Calculated properties

According to DFT-HSE06, SrCa3Ti4O12 (Pm) has an ion-clamped dielectric constant of 5.01, a refractive index of 2.24, an optical anisotropy Δn of 0.013, a normal-incidence reflectance below the band gap of 0.146 and an electronic contribution to the polarizability of 31.1 Å³ per formula unit.

At the r²SCAN+U+rVV10 level, Cs3V2Br9 (P63/mmc) (remark: without LO-TO splitting) shows a top zone-centre optical mode of 280 cm-1.

According to r²SCAN+U and HSE06, NiAlF5 (Immm) has an ε_s of 6.4.

According to r²SCAN with spin–orbit coupling, electrons as charge carriers in α-PtO2 (P-3m1) has a S at carrier concentration 1e+18 cm⁻³ and T = 600 K of -754 uV/K, a S at carrier concentration 1e+19 cm⁻³ and T = 600 K of -556 uV/K, a S at carrier concentration 1e+20 cm⁻³ and T = 600 K of -360 uV/K and a S at carrier concentration 1e+21 cm⁻³ and T = 600 K of -179 uV/K.

According to r²SCAN with spin–orbit coupling, electrons as charge carriers in Sr(SCN)2 (C2/c) has a (S²σ/τ)_max at room temperature of 21 ×10¹⁰ W/(m K² s), a (S²σ/τ)_max at T = 600 K of 31 ×10¹⁰ W/(m K² s) and a (S²σ/τ)_max at T = 900 K of 38 ×10¹⁰ W/(m K² s).

According to r²SCAN+U, BiMn2O5 (Pbam) (T = 600 K) has a frequency below which phonons contribute 50% of κ_L of 53 cm-1 and a frequency below which phonons contribute 90% of κ_L of 304 cm-1.

At the DFT-r2SCAN level, YCu4Al8 (I4/mmm) (remark: without LO-TO splitting) shows a top zone-centre optical mode of 388 cm-1.

According to DFT-r2SCAN, Be2SnGeP4 (I-4) has a maximum longitudinal piezoelectric stress coefficient of 0.10 C/m2, an effective d_33 along the optimum direction of 0.7 pC/N, a max. shear d coefficient of 1.2 pC/N, an absolute value of the hydrostatic piezoelectric charge coefficient of 0.0 pC/N, a largest longitudinal piezoelectric voltage constant of 6.6 mV m/N and a maximum piezoelectric coupling k² for the thickness mode of 0.1 %.

At the r²SCAN+U level, Mg2Co3O8 (P-1) (T = 600 K) shows an ω at 50% κ_ph accumulation (100 nm grains) of 124 cm-1 and an ω at 90% κ_ph accumulation (100 nm grains) of 268 cm-1.

At the DFT-r2SCAN level, LiLa2HO3 (Immm) shows a highest polar longitudinal optical phonon frequency of 1365 cm-1.

At the DFT-r2SCAN level, Ca2LaTaN4 (Pmn21) (remark: signs depend on the cell's orientation) shows a piezo constant e15 of -0.21 C/m2, a piezo constant e24 of -0.21 C/m2, a piezo constant e31 of -0.59 C/m2, a piezo constant e32 of -0.58 C/m2 and a piezo constant e33 of 1.89 C/m2.

At the DFT-r2SCAN level, SrRuIrO6 (P312) (T = 600 K) shows a frequency below which phonons contribute 50% of κ_L of 62 cm-1 and a frequency below which phonons contribute 90% of κ_L of 168 cm-1.

At the DFT-r2SCAN level, AgBiF4 (P4/mmm) shows a dω/dP of the highest-frequency phonon of 4.2 cm-1/GPa, a Grueneisen coefficient of the highest-lying vibrational mode of 0.89, a minimum of −∂ln ω_i/∂ln V over modes with ω_i ≥ 50 cm-1 of 0.89 and a K_0 of 79 GPa.

At the r²SCAN+U level, fluorite-type CoF2 (remark: without LO-TO splitting) shows a top zone-centre optical mode of 386 cm-1.

At the r²SCAN+rVV10 level, ScCl3 (R-3) (T = 300 K) shows a median speed of the phonons responsible for heat conduction along the easiest heat-flow direction of 1.9 km/s and a median heat-carrier lifetime in the most thermally conductive direction of 6.5 ps.

At the r²SCAN+U level, Mg6ZnCoO8 (P4/mmm) (T = 600 K) shows a median mean free path of heat carriers of 52 nm, a median group velocity of heat-carrying phonons of 5.2 km/s and a τ_median of heat-conducting phonons of 12 ps.